We ran optB86b-vdW on a tetragonal ordered PbS0.5Se0.5(101) slab (I4_1/amd) (10.7 Å film) and found that its electron affinity is 3.58 eV.
When hafnium substituting for bismuth in rhombohedral bismuth rhodium fluoride (BiRhF6) (R-3) (1 in 4) is calculated with r2SCAN (remark: doubtful), the substitution energy is -6.05 eV.
We ran r2SCAN on Se substituting for Cl (4-fold site) in MgH2OCl2 (Pnma) (6.25% Se) and found that its lattice constant a is 8.864 Å, its lattice constant b is 3.653 Å, its lattice constant c is 11.38 Å, its mean distance from the doped site to its 2 nearest neighbours is 2.409 Å and its change in volume per atom is 1.412 %.
When a neutral S vacancy (site 1 of 2) in CsScS2 (R3m) (28-atom cell, from the pure elements) is calculated with MACE-MPA-0 (machine-learned potential), the formation energy is 3.24 eV.
When the (100) surface of In8Sn3 (C2/m) (5.1 Å film) is calculated with r2SCAN, the work function is 4.17 eV.
When lanthanum substituting for strontium (4-fold site) in tetragonal strontium germanide (Sr5Ge3) (I4/mcm) (5% La) is calculated with TPSS (remark: doubtful: the average over energy may be far from the value at the Fermi level itself, and can even change the other way), the density of states within about 0.4 eV of the Fermi level is 0.424 states/eV per atom.
When the (010) surface of HgZnS2 (Pna21) (11.9 Å film) is calculated with r2SCAN+SOC, the ionization energy is 6.08 eV.
When tetragonal Ti2Au2AlTl intermetallic (P-4m2) is calculated with r2SCAN, the theoretical band gap is 0.58 eV.